Calculated properties

hybrid DFT (HSE06) predicts that BeCaFP (space group No. 129) has a computed band gap of 2.03 eV.